orthorhombic HfZr3Ti2N6 (Amm2), -3% biaxial strain parallel to (001); MACE-MPA-0 (machine-learned potential); ΔE vs. the undeformed cell 39.72 meV/atom; average in-plane normal stress (+ tensile, − compressive) -20.11 GPa
monoclinic HfZrTi2Si4 (Pm), +2.25% biaxial strain parallel to (010); SevenNet-l3i5 (machine-learned potential); ΔE vs. the undeformed cell 11.08 meV/atom; average in-plane normal stress (+ tensile, − compressive) 4.612 GPa
In3GaTe4, 2D sheet, in-plane εxx = εyy = -1.5%; DFT-PBE; ΔE vs. the undeformed cell 3.849 meV/atom; avg. in-plane σ2D (tension > 0) -0.900 N/m
CuAl2-type Zr2Ni, -0.8% biaxial strain parallel to (001); MACE-MPA-0 (machine-learned potential); ΔE vs. the undeformed cell 1.417 meV/atom; average in-plane normal stress (+ tensile, − compressive) -1.513 GPa
B20 CoSi (P213), -4.5% uniaxial strain along [110]; PET-MAD-S 1.6 (machine-learned potential); ΔE vs. the undeformed cell 22.59 meV/atom; longitudinal stress in uniaxial tension (+) or compression (−) -15.80 GPa
orthorhombic Cu2AuAg (Pmm2), +0.5% biaxial strain parallel to (001); EAM (force field); ΔE vs. the undeformed cell 0.364 meV/atom; average in-plane normal stress (+ tensile, − compressive) 0.786 GPa
TaMo5N6 (C2/m), +2% biaxial strain in the (001) plane; MACE-MPA-0 (machine-learned potential); ΔE vs. the undeformed cell 16.79 meV/atom; average in-plane normal stress (+ tensile, − compressive) 12.44 GPa
zircon-type ScPO4 (I41/amd), +0.5% biaxial strain in the (001) plane; PET-OMat-S (machine-learned potential); ΔE vs. the undeformed cell 0.372 meV/atom; average in-plane normal stress (+ tensile, − compressive) 1.091 GPa
rhombohedral Sc4InN5 (R-3m), -1.5% biaxial strain parallel to (0001); DFT-PBEsol; ΔE vs. the undeformed cell 8.166 meV/atom; average in-plane normal stress (+ tensile, − compressive) -7.585 GPa
Sn6MgZnO8, 2D sheet, in-plane εxx = εyy = +1%; DFT-PBEsol; ΔE vs. the undeformed cell 1.501 meV/atom; avg. in-plane σ2D (tension > 0) 0.831 N/m
tetragonal zirconium dioxide, uniaxial strain ε = -0.75% along [110]; PET-OMAD-S (machine-learned potential); ΔE vs. the undeformed cell 0.789 meV/atom; longitudinal stress in uniaxial tension (+) or compression (−) -3.052 GPa
trigonal WMo2 (P-3m1), -1% biaxial strain parallel to (0001); PET-MAD-S 1.6 (machine-learned potential); ΔE vs. the undeformed cell 3.695 meV/atom; average in-plane normal stress (+ tensile, − compressive) -3.725 GPa
Mg2ZnO3 (P-6m2), +1% biaxial strain in the (0001) plane, other dimensions held; PET-OMAD-S (machine-learned potential); ΔE vs. the undeformed cell 2.075 meV/atom; average in-plane normal stress (+ tensile, − compressive) 2.920 GPa
Co2Ni2Cu4Al7 (P3m1), -3.6% biaxial strain in the (0001) plane; DFT-PBE (remark: doubtful); ΔE vs. the undeformed cell 34.17 meV/atom
rhombohedral molybdenum disulphide, +0.75% biaxial strain parallel to (0001); GFN1-xTB (tight binding) (remark: doubtful: it relaxed to a cell whose proportions differ from the given one's by over 8%); ΔE vs. the undeformed cell 1.184 meV/atom; average in-plane normal stress (+ tensile, − compressive) 1.394 GPa
tetragonal Tl2TaNbO6 (P4/mmm), uniaxial strain ε = +1% along [110]; DFT-PBE (remark: doubtful: it includes the strain energy of another functional's geometry); ΔE vs. the undeformed cell -1.001 meV/atom
AgCuIn4 (I422), +2% uniaxial strain along [001]; PET-MAD-S 1.6 (machine-learned potential); ΔE vs. the undeformed cell 1.317 meV/atom; longitudinal stress in uniaxial tension (+) or compression (−) 0.984 GPa
monoclinic Ti5S8 (C2/m), -1.2% biaxial strain parallel to (001); SevenNet-0 (machine-learned potential); ΔE vs. the undeformed cell 1.903 meV/atom; average in-plane normal stress (+ tensile, − compressive) -1.414 GPa
monoclinic Ge2SiN4 (P2_1/m), +3% biaxial strain parallel to (001); DFT (LDA) (remark: doubtful); ΔE vs. the undeformed cell 24.15 meV/atom
monoclinic Ge2BiSbS5 (Cm), uniaxial strain ε = -1.5% along [001]; DFT-PBEsol; ΔE vs. the undeformed cell 1.549 meV/atom; longitudinal stress in uniaxial tension (+) or compression (−) -1.354 GPa
rhombohedral Cd2SeTe (R3m), +1.5% biaxial strain parallel to (0001); PET-OMat-S+D3(BJ) (machine-learned potential); ΔE vs. the undeformed cell 3.205 meV/atom; average in-plane normal stress (+ tensile, − compressive) 1.069 GPa
Au2PdIn3Sn6 (Cm), +1.5% biaxial strain in the (100) plane; PET-OMAD-S (machine-learned potential); ΔE vs. the undeformed cell 1.966 meV/atom; average in-plane normal stress (+ tensile, − compressive) 0.863 GPa
monoclinic GaAlNP (Cm), +1.6% biaxial strain parallel to (001); DFT-PBEsol; ΔE vs. the undeformed cell 4.554 meV/atom; average in-plane normal stress (+ tensile, − compressive) 3.060 GPa
β-silicon nitride, -1.5% biaxial strain parallel to (0001); DFT-PBE; ΔE vs. the undeformed cell 8.173 meV/atom; average in-plane normal stress (+ tensile, − compressive) -8.316 GPa